Computed values

1. Zr$_2$TiNbGe$_2$ [#115]: BEEF-vdW calculated E$_g$ 0.0 eV
2. Al$_2$Cl$_2$I$_3$Br [#1]: r2SCAN+D3(BJ) density 3.961 g/cm³, mean nearest-neighbour distance 2.506 Å, unit cell dimension a 6.466 Å, unit-cell parameter b 6.513 Å, c-axis length 7.171 Å, average distance d$_{avg}$ from Br to the 2 nearest atoms 2.537 Å
3. TiTaMg$_2$ [#123], cell parameters taken from TiTaIn$_2$: PBEsol density of states within about 0.2 eV of the Fermi energy 0.892 states/eV per atom, ⟨v$_F$⟩ 3.145 10⁵ m/s, spin polarisation of the electronic states near the Fermi level -1.47 %, max. atomic spin moment m$_s$ 0.729 Bohr magnetons
4. Ag$_2$Se [#164]: HSE03 softest optical mode frequency at q = 0 (negative if unstable) 40.09 cm^-1
5. Hf$_2$RuCu [#123]: MS-PBEl density of states within about 0.2 eV of the Fermi energy 0.668 states/eV per atom, ⟨v$_F$⟩ 3.705 10⁵ m/s
6. BaPtP [#187]: MS0 mean atomic volume 24 Å3/atom
7. YLuNi2Sb2 [P-4m2], 1 + 1 superlattice: PBEsol incompressibility 104 GPa
8. VPd2Ag [Fmmm]: r²SCAN density of states within about 0.4 eV of the Fermi energy 0.675 states/eV per atom, highest Gamma-point phonon wavenumber of the calculated cell 220.3 cm^-1, max. atomic spin moment m$_s$ 2.203 Bohr magnetons